DFT results

## the gas-phase reaction Bi(NEtMe)3 → Bi(NEtMe)2 + NEtMe
PBE0-D3(BJ) results
remark: not checked against measurements
bond dissociation enthalpy at 298 K: 179.1 kJ/mol
reaction entropy at 298 K and 1 bar: 208 J/(mol K)

## Si(100)-(2×1), with one OH and one H on each dimer, and every OH on the same side of the row, band of the antisymmetric C-H stretch of CH3 bonded to C (6 modes per cell) at the reacting site after the step O-H* + Hf(NEtMe)4 → O-Hf(NEtMe)3* + HNEtMe, 1.2 nm² cell
r2SCAN+rVV10 results
remark: the product may have lower forms
harmonic wavenumber (intensity-weighted mean): 3092 cm-1
anharmonic wavenumber (Morse estimate): 2962 cm-1
harmonic wavenumber with D in place of H: 2290 cm-1

## reaction Ru(cymene)(chd)* → Ru(chd)* + cymene* on Ru(10-15), chd: 1,3-cyclohexadiene, cymene: p-cymene
optB88-vdW//rev-vdW-DF2 results
remark: this method puts whole depositions too far uphill
reaction energy (each species adsorbed separately): -0.57 eV

## zinc-blende BN, Zn on B's site, charge -1
DFT-HSE06 results
distance from Zn to N (the 4 nearest N): 1.81 Å
stretching force constant between Zn and N (the 4 nearest N): 19.9 eV/Å²

## Cl interstitial in 1:2:1 (In:Ga:Zn) amorphous In-Ga-Zn oxide, at a site where it rests at charge -1 as a chloride ion, with Cl bonded to Zn at 2.28 Å, In at 2.94 Å, Fermi level at the conduction band minimum, against ½Cl2
DD-PBE0 results
remark: a learned potential made the glass; not checked against measurements; one site in one model; includes a lasting rearrangement of the glass
formation energy (charge -1): -1.44 eV

## ZnO (space group P63mc) doped with 1.2×10²¹ cm⁻³ Nb (2.78% of the Zn sublattice), periodic array of neutral dopants, at the undoped r2SCAN lattice, site symmetry m, no spin-orbit coupling
HSE06 on r2SCAN geometries results
remark: not checked against measurements
computed band gap of the undoped host: 2.514 eV

## cubic molybdenum (Im3̄m), cleavage fracture along a (110) sheet of H_i defects, 3.56 H per nm² or 1 per 4 primitive cells of the plane, neutral cell, cut between atomic planes 2.23 Å apart
RPBE on rescaled r2SCAN geometries results
remark: not checked against measurements
change in the rigid work of separation per H atom (from the pure crystal's): -1.06 eV
peak traction (in rigid separation, estimated at r2SCAN's peak opening): 32.3 GPa
relative change in the peak traction (from the pure crystal's, estimated at r2SCAN's peak opening): -8.4 %

## Hf(NEt2)4 adsorbed on W(110), with half a layer of O in threefold hollows (2×1), coverage 0.59 per nm², intact
r2SCAN+rVV10 results
shortest bond from adsorbate Hf to surface O: 2.80 Å
largest change in Hf-N bond length on adsorption: 0.063 Å
largest change in C-H bond length on adsorption: 0.054 Å
largest change in C-N bond length on adsorption: -0.027 Å

## product complex for the gas-phase ligand-exchange reaction MoO₂Cl₂ + Al(CH₃)₃ → MoO₂(CH₃)Cl + Al(CH₃)₂Cl, singlet
ωB97X-D3(BJ) results
entropy at 298 K and 1 bar relative to the separated reactants: -175.9 J/(mol K)
O-Al distance (additional bond between the two reactants): 1.89 Å
O-Al Mayer bond order (additional bond between the two reactants): 0.56
total Hirshfeld charge on the first reactant's atoms: -0.03 e

## Si0.5Ge0.5(100)-(2×1), with one H on each dimer atom, reaction Si-H* + AlMe2(OiPr) → Si-AlMe(OiPr)* + CH4 (ligand exchange on a hydrogen-ended surface), 1.22 nm² cell
HSE06-D3(BJ)//r2SCAN+rVV10 results
remark: not checked against measurements; one random arrangement of the alloy
adsorption energy before reaction (negative if bound): -0.71 eV
reaction energy (from the separated reactants to the separated products): -0.99 eV
reaction energy (from the separated reactants to the adsorbed products, before desorption): -1.22 eV
desorption energy of the gaseous product: 0.23 eV

## unimolecular decomposition SiH₂ClI⁻ → H + SiHClI⁻ in vacuum
ωB97M-V//ωB97X-D3(BJ) results
remark: not checked against measurements
dissociation energy at 0 K: 1.87 eV

## tetragonal molybdenum disilicide (I4/mmm), C11b structure, in biaxial tension in (001), equal strains in the plane, free along its normal
RPBE results
mean in-plane true stress (at 12% biaxial strain): 30.4 GPa
mean in-plane true stress (at 14% biaxial strain): 31.3 GPa
mean in-plane true stress (at 16% biaxial strain): 31.2 GPa
mean in-plane true stress (at 18% biaxial strain): 30.5 GPa

## reduced-density amorphous InGaZnO₄ (ρ = 5.24 g cm⁻³), O atom (bonded to 3 In; 3.46 Å from the defect) at interstitial H (charge -1; as a hydroxyl; nearest metals Zn at 2.5 Å, In at 2.5 Å, In at 2.6 Å, Zn at 2.6 Å and In at 3.6 Å)
DFT-r2SCAN results
remark: such values missed their lab check; a learned potential made the glass; metals trap two of the electrons, and in HSE06 such forms are almost never as stable as charge +1; includes a lasting rearrangement of the glass
quadrupole coupling C_Q of ¹⁷O: 5.71 MHz
field-gradient asymmetry η: 0.17

## amorphous SiO2 with 4.1 OH per nm², hexanethiol adsorbed, 1.45 nm² cell
r2SCAN+rVV10 results
remark: not checked against measurements; one patch of a glass that a learned potential made; the slab has a lower form
molecular adsorption energy (negative if bound): -1.04 eV

## bare copper(111) versus amorphous SiO₂, OH coverage 4.1 nm⁻², initial uptake of tetrakis(ethylmethylamido)hafnium after the inhibitor butylphosphonic acid (100 Pa; a layer with a one-molecule gap in each cell wherever it stays), precursor at 10 Pa
transition-state theory on r2SCAN+rVV10 (no better than guessing on published processes) results
remark: this method missed its lab check on sticking probabilities; first steps on ideal surfaces, not a film's selectivity; one patch of a glass that a learned potential made; the limits are for a further step that takes 1 s or no time; the slab has a lower form; this approach missed its lab check on selectivity; uptake on Cu(111) is rough; uptake on SiO2 may be too high
lower limit of log10 of the uptake rate on Cu(111) over that on SiO2 (150 °C): -51.1
lower limit of log10 of the uptake rate on Cu(111) over that on SiO2 (250 °C): -43.1
lower limit of log10 of the uptake rate on Cu(111) over that on SiO2 (350 °C): -37.7
upper limit of log10 of the uptake rate on Cu(111) over that on SiO2 (150 °C): -20.5
upper limit of log10 of the uptake rate on Cu(111) over that on SiO2 (250 °C): -18.5
upper limit of log10 of the uptake rate on Cu(111) over that on SiO2 (350 °C): -17.0

## gaseous TiCl4(NCMe)⁻, doublet, in loosely held pieces, anion of: (acetonitrile)tetrachlorotitanium
ωB97X-D3(BJ) results
Hirshfeld charge on the Ti atom: 0.27 e
Hirshfeld charge on each Cl atom: -0.29 e
Hirshfeld spin population on the Ti atom: 0.89
Hirshfeld spin population on each Cl atom: 0.03

## TaMoN (P4/nmm), r2SCAN structure
r2SCAN + Boltzmann transport with a constant mean free path results
remark: this method missed its lab check; the lattice has imaginary phonons at 295 K in one or more functionals; so anisotropic that a polycrystal's value can lie far from the mean
apparent carrier density from the size of the mean Hall coefficient at 295 K: 2.07 ×10²² cm⁻³
Hall mobility at 295 K per nm of mean free path: 2.29 cm²/(V s)

## surface reaction CH₃C(CH)O* → CH₃C(C)O* + H* on the Si-terminated MnP-type RhSi(011) surface (axes b < a < c)
r2SCAN+rVV10//rev-vdW-DF2 results
remark: not checked against measurements
reaction energy (each species adsorbed separately): 0.82 eV

## tetragonal tungsten disilicide (I4/mmm), cleavage along the (101) plane, C11b structure, cut between atomic planes 0.98 Å apart, with Si outermost on both sides
RPBE on rescaled r2SCAN geometries results
remark: not checked against measurements
relaxed work of separation (both faces together, in the 1×1 cell): 3.91 J/m²
rigid work of separation (both faces together, unrelaxed): 4.17 J/m²
peak traction (in rigid separation, estimated at r2SCAN's peak opening): 36.8 GPa

## adatom on Cu(111), reaction CuCl(PEt3)* → CuCl(PEt3)(g) at the added Cu atom (originally bonded to 3 Cu), 1.37 nm² cell
r2SCAN+rVV10 results
remark: not checked against measurements
desorption energy of the etch product: 2.31 eV

## L12 Al3Sc(111) / 7 atomic planes of N-terminated rock-salt TiN(111) / L12 Al3Sc(111) junction, listed from the bottom up, matched at 1:4:1 surface cells, strained by up to 2.3%, close-packed rows parallel, the two leads aligned
DFT-PBEsol results
remark: the same calculation in r2SCAN missed its lab check; an idealized interface
work of adhesion (between the TiN and the upper Al3Sc): 5.09 J/m²

## amorphous HfO₂ with a surface OH density of 6.7 nm⁻², Cl atom (bonded to 3 F, and to O of the surface) of intact adsorbed ClF3, coverage 0.84 per nm²
r2SCAN on r2SCAN+rVV10 geometries results
remark: one small patch, and a learned potential made the glass; at best metastable, as a reacted form is lower; less sure, as electrons probably drifted into a level that the hole pulls down
Bader charge of Cl (with the core hole, counting its charge): 1.10 e
adsorbate's gain of Bader electrons with the core hole (which overstates the charge transfer): 0.55

## antipolar Pbca-ZrO₂ with 6.25% of the host cations replaced by scandium and 1.56% of the oxygen sites left vacant to compensate, clamped to the polar phase's (111) plane at +1% biaxial strain, in its own lowest orientation, one quasi-random Zr30Sc2O63 cell
DFT (LDA) results
remark: not checked against measurements
energy relative to the polar Pca21 film: -6.7 meV per formula unit

## cubic scandium trialuminide (Pm3̄m), L12 structure, in tension along [100], other stresses relaxed
DFT-r2SCAN results
remark: past the first instability in r2SCAN
transverse strain (perpendicular to the load and to [010], at 30% tensile strain): -3.3 %
transverse strain (perpendicular to the load and to [010], at 32.5% tensile strain): -3.5 %
transverse strain (perpendicular to the load and to [010], at 35% tensile strain): -3.8 %

## cubic yttrium oxide (Ia3̄), Znᵢ center
DD-RSH-CAM results
distance from the Zn atom to its nearest neighbour, O (charge +2): 1.90 Å
distance from the Zn atom to its nearest neighbour, O (charge 0): 2.13 Å
distance from the Zn atom to its nearest neighbour, O (charge -1): 1.98 Å

## 2H-WS2 (P63/mmc), interstitial O
r2SCAN+rVV10 results
distance from the O atom to its nearest neighbour, S (charge 0): 1.48 Å

## cubic tantalum nitride (Fm3̄m), random distribution of nitrogen vacancies, 2.9 per 100 lattice sites, or 6% of the N sites
DFT-PBEsol results
remark: the perfect host distorts too
density: 15.5 g/cm³
volume change from the perfect crystal with as many sites (uncertain by 0.5 points or more): -0.7 %

## amidine formation on Ir(111) via Me-amd(ad) + NH₃(ad) → HMe-amd(ad) + NH₂(ad), HMe-amd: N,N'-dimethylacetamidine, Me-amd: N,N'-dimethylacetamidinate
harmonic transition-state theory on RPBE//rev-vdW-DF2 results
log10 of the forward rate constant in s⁻¹ (200 °C, per site at unit coverages): -1.6
log10 of the forward rate constant in s⁻¹ (300 °C, per site at unit coverages): 0.4
log10 of the forward rate constant in s⁻¹ (400 °C, per site at unit coverages): 1.9
log10 of the backward rate constant in s⁻¹ (300 °C, per site at unit coverages): 10.7

## Hf-substituted rutile TiO₂ (1 Hf_Ti per 8-f.u. cell), (001) film at 0% biaxial strain, space group C2/m, the ideal rutile cell's axes a ≤ b, single domain at 0 K and fixed strain
DFT-PBEsol results
remark: the same calculation in r2SCAN+rVV10 missed its lab check; undoped rutile TiO2 comes out much too soft
permittivity between fields of ±1 MV/cm (normal to the film): 251
polarization induced by 1 MV/cm (normal to the film): 22.10 μC/cm²
energy density stored at 1 MV/cm (normal to the film): 9.90 J/cm³

## gas-phase ligand exchange between SiHCl₃ and Al(CH₃)₃ to form SiCl₃CH₃ and AlH(CH₃)₂
transition-state theory with Eckart tunneling on PW6B95-D3(BJ)//ωB97X-D3(BJ) results
remark: not checked against measurements
log10 of the rate constant in cm³ molecule⁻¹ s⁻¹ (100 °C, high-pressure limit): -25.8
log10 of the rate constant in cm³ molecule⁻¹ s⁻¹ (200 °C, high-pressure limit): -23.6
log10 of the rate constant in cm³ molecule⁻¹ s⁻¹ (300 °C, high-pressure limit): -22.1
log10 of the rate constant in cm³ molecule⁻¹ s⁻¹ (400 °C, high-pressure limit): -21.1

## wurtzite cadmium sulfide (P6₃mc), As_{S} center
DFT-HSE06 results
remark: a charge may not be stable; an unsure finite-size correction; not checked against measurements
transition level above valence band (+5/+3): 0.05 eV
transition level below conduction band (+5/+3): 2.18 eV

## unsupported 6-cation-layer slab model of the brookite TiO₂ (001) surface, indexed on a 9.2 × 5.4 × 5.1 Å cell, with 2 × (O added as a peroxide) on each face per 50 Å² cell
r2SCAN+rVV10 results
remark: not checked against measurements
mean bond length of O bound to 2 cations (at the face with the higher vacuum level): 1.83 Å
mean Bader charge of O bound to 2 cations (at the face with the higher vacuum level): -1.07 e
mean bond length of O bound to 3 cations (at the face with the higher vacuum level): 1.98 Å
mean Bader charge of O bound to 3 cations (at the face with the higher vacuum level): -1.18 e
mean bond length of peroxide O bound to 1 cation (at the face with the higher vacuum level): 1.97 Å
mean Bader charge of peroxide O bound to 1 cation (at the face with the higher vacuum level): -0.59 e